Within r2SCAN+rVV10, a shorted MIM capacitor with a wurtzite AlN(0001) dielectric and Cr(111) electrodes (8 cation planes thick, bcc Cr strained to fit the film, abrupt single-domain model, planes counted from the interface that the polarization points away from) (remark: not checked against measurements; an electrode reconstructed) is found to have a mean cation Bader charge q_Bader in cation plane 7 of 2.39 e and a mean cation Bader charge q_Bader in cation plane 8 of 2.05 e. Within LDA on r2SCAN+rVV10 geometries, a slab model of the monoclinic HfO2 (001) surface (P21/c, free-standing, 6 cation layers) (2×1 cell, bare, doped with 2 Al for Hf and 1 O vacancy per 53 Å² cell, dopants in the second cation layer) (remark: not checked against measurements) is found to have a ΔE_sol vs. corundum and monoclinic HfO2 of 0.871 eV per Al and a vacuum-level offset of the doped film minus that of the undoped film (dopant-side face relative to the opposite face) of 0.54 eV. Within r2SCAN on HSE06 geometries, a nearest-neighbor Pt_Si–S_Si pair in diamond cubic silicon (charge +1, spin 1/2, about C1 symmetry, nucleus: Si with 3 Si at 2.34 to 2.37 Å and 1 Pt at 2.35 Å, 2.35 Å from the atom with the most spin) (remark: rough, as it's sensitive to the k-mesh; the isotropic part lacks core polarization) is found to have an isotropic part of the ²⁹Si hyperfine tensor of -106 MHz and an anisotropic HF interaction constant b for ²⁹Si (defined by A∥ = a + 2b) of -20.8 MHz. A nearest-neighbor Zr_Si–O_i pair in alpha-quartz silica (charge +1, spin 1/2, about C1 symmetry, nucleus: Zr with 6 O at 1.89 to 2.52 Å, part of the defect, 2.32 Å from the atom with the most spin) was studied in HSE06 hybrid DFT (remark: the isotropic part lacks core polarization), where its anisotropic component (A∥ − A_iso)/2 of the ⁹¹Zr hyperfine tensor equals -0.40 MHz. B_N in c-boron nitride (net spin 1 μB at charge -1 and 0 μB at charge -2) was studied in HISS (remark: such values missed their lab check), where its vertical emission energy for radiative electron capture at charge state -1 equals 1.46 eV, its vertical defect-to-conduction-band transition energy, initial charge -2 equals 3.13 eV, its E_em for hole capture at q = -2 (vertical, if radiative) equals 3.52 eV and its vertical hole photoionization energy of the defect in charge state -1 equals 5.19 eV. Within r2SCAN meta-GGA, GaN:Li,P (4.17 and 4.17 cat%, respectively), layered hexagonal structure with the layers fixed flat (stress-free, one quasi-random Ga44Li2P2N48 cell) (remark: not checked against measurements) is found to have a unit-cell dimension a of 3.274 Å and a unit-cell edge c of 4.819 Å. Within RPBE ΔSCF on r2SCAN+rVV10 geometries, an N atom (in C6H18HfN3; bonded to 2 C and Hf, and to Pt of the surface) of the adsorbed product of the step Hf(NMe2)4 → Hf(NMe2)3* + NMe2* on pristine Pt(111) (coverage 0.94 per nm²) (remark: not checked against measurements; the program warned about the relaxation's electronic state; the product may have lower forms) is found to have a BE(N 1s) + Φ(adsorbate-free surface) − BE(N 1s, N bonded to 2 C and Hf in Hf(NMe2)4 gas) of 0.99 eV. An O atom (bonded to 1 In, 2 Ga and 1 Zn at 1.86 to 2.33 Å) in amorphous InGaZnO_x (In/Ga/Zn molar ratio 1/1/2) (defect-free, quenched sample 7) was studied in r2SCAN meta-GGA (remark: such values missed their lab check; a learned potential made the glass), where its NQCC C_Q for ¹⁷O equals 3.14 MHz and its quadrupole asymmetry parameter η equals 0.64.